Calculations on B₆Bi₄O₁₅ (C2/c) with r²SCAN yield a number of 6s electrons per bismuth atom in filled states of 1.9, a centre of gravity of the occupied Bi 6s states with respect to the top of the valence band of -8.18 eV, a number of 6p electrons per bismuth atom in filled states of 1.3, a centre of gravity of the occupied Bi 6p states with respect to the top of the valence band of -3.89 eV, a number of 2p electrons per boron atom in filled states of 1.0 and a centre of gravity of the occupied B 2p states with respect to the top of the valence band of -5.77 eV. Calculations on Au₆Ba₅ (Cmmm) with r²SCAN yield a number of 5p electrons per barium atom in filled states of 6.0, a Ba 5p-band center vs. EF (occupied states) of -14.24 eV, a number of 5d electrons per gold atom in filled states of 9.8 and an Au 5d-band center vs. EF (occupied states) of -4.55 eV.